Computed values

We ran revTPSS on the (100) surface plane of orthorhombic barium zinc oxysulfide [Cmcm] (7.8 Å thick film) and found that its valence band maximum below the vacuum level is 4.52 eV.

We ran HSE06@PBE on tetragonal Ga2AlP3 [I-4m2] and found that its computed lowest direct bandgap is 2.506 eV.

When silicon replacing gallium (site 2 of 5) in trigonal Ga5AlN6 [P3m1] (6.67% Si doping) is calculated with PBEsol+D3, the computed widest gap in the density of states around EF is 1.910 eV and the computed occupied-unoccupied gap is 0.000 eV.

When the (10-10) surface of wurtzite AlN [P63mc] (10.8 Å film) is calculated with DFT-LDA (remark: doubtful: it includes the strain energy of another functional's geometry), the γ_surf is 2.44 J m-2.

We ran GGA-PBEsol on the (100) surface plane of orthorhombic titanium orthosilicate [Pmn21] (5.6 Å thick film) (remark: doubtful: a label or description may not fit the structure that was computed) and found that its CBM depth below vacuum is 4.59 eV.

We ran GGA-PBEsol on the (100) surface of SiC [Pmma] (9.0 Å film) and found that its γ_surf is 1.70 J m-2. In experiments on SiC (hexagonal, P63mc), the mean surface energy is 3 J/m².

When orthorhombic TaWMo2 [Cmm2] is calculated with EAM (force field) (remark: without LO-TO splitting), the ω_max(Γ) is 260 cm^-1.

We ran GGA-PBE on a neutral vacant selenium site in tetragonal Pb3S2Se [I4/mmm] (30-atom simulation cell) and found that its average displacement of first-nearest-neighbor atoms away from the defect site is -0.095 Å and its max. displacement of host atoms is 0.116 Å.

When cubic Cs4SnPb3Cl12 [Im-3m] is calculated with MACE-MPA-0 (machine-learned potential), the bulk elastic modulus is 22 GPa.

When a free-standing 2D crystal of trigonal Ta3Br8 [P-3m1] (1-layer slab) is calculated with PBE+D3(BJ), the vacuum work function is 4.06 eV.

We ran GGA-PBEsol on neutral silver on the copper site in tetragonal CuAgBr2 [P-4m2] (vs. pure elements, 32 atoms/cell) and found that its formation enthalpy is -0.09 eV.

When GeSiS4 [I-4] is calculated with HSE06@PBE, the computed widest gap in the density of states around EF is 3.411 eV and the computed occupied-unoccupied gap is 3.411 eV.

We ran LAK on sulfur replacing phosphorus in rhombohedral boron subphosphide [R-3m] (substituted fraction x = 1/4) and found that its net spin magnetic moment per cell is 1 μB and its maximum local spin moment is 0.368 μB.

When the (11-20) surface plane of hexagonal ordered Hf0.75Zr0.25 [P-6m2] (4.8 Å thick film) is calculated with GGA-PBE, the computed energy band gap is 0.00 eV.

When bromine replacing chlorine in SC16 cuprous chloride (substituted fraction x = 1/16) is calculated with DFT-LDA, the computed widest gap in the density of states around EF is 0.478 eV and the computed occupied-unoccupied gap is 0.478 eV. Experiment gives undoped CuCl (sphalerite, F-43m) a band gap of 3.4 eV (4.2 K, direct).

When the (11-20) surface of hexagonal LiO [P63/mmc] (6.3 Å film) is calculated with GGA-PBE, the valence band maximum below the vacuum level is 4.35 eV.

When Ce substituting for Si in β-Si3N4 [P63/m] (1 in 12) is calculated with HSE, the computed widest gap in the density of states around EF is 2.835 eV and the computed occupied-unoccupied gap is 2.835 eV. When undoped Si3N4 (amorphous) is measured, the band gap is 5.0 eV (stoichiometric).

We ran GGA-PBE on a neutral Ta-on-Si antisite (site 2 of 2) in YSi2TaO8 [I-4m2] (36-atom cell, from the pure elements) (remark: doubtful: it includes the strain energy of another functional's geometry) and found that its formation enthalpy is 2.42 eV.

When the (11-20) surface of Zn3GeO4 [R3m] (8.5 Å film) is calculated with HSE, the computed energy band gap is 2.00 eV.

When the (010) surface of Y2GaAlN4 [Cm] (7.0 Å film) is calculated with PET-OMat-S+D3(BJ) (machine-learned potential), the γ_surf is 1.07 J m-2.

We ran GGA-PBE on monoclinic KMnS2 [C2/c] and found that its volume per atom is 24.8 A^3/atom.

We ran GGA-PBEsol on Ti substituting for In (site 4 of 6) in In6AlP3Sb4 [Cm] (1 in 18) and found that its net spin magnetic moment per cell is 1.009 μB and its maximum local spin moment is 0.607 μB.

We ran PW91 on arsenic replacing silicon (next to 1 Mo, 5 Si and 4 W) in orthorhombic ordered W0.75Mo0.25Si2 [Cmmm] (substituted fraction x = 1/24) and found that its D(E) averaged from about 0.4 eV below to about 0.4 eV above EF is 0.161 states/eV per atom.

We ran GGA-PBEsol on ZrSnS2Te2 [P3m1] and found that its D(E) averaged from about 0.4 eV below to about 0.4 eV above EF is 0.297 states/eV per atom.